Task: estimate the ωB97X-D3(BJ) result for the gas-phase reaction MoO2(acac)2 + C6H5OH → MoO(OC6H5)(acac)2(OH) (second reactant: a molecular model of a phenolic hydroxyl; surface modeled: an oxidised carbon mask, or a resist; acac: acetylacetonate).
Answer: net charge on the Mo atom in reactant 1 by Hirshfeld partitioning 0.93 e, separation between the H and O atoms of the second reactant's reacting bond 0.96 Å and Mayer bond index for the H-O bond that reacts in the second reactant 0.96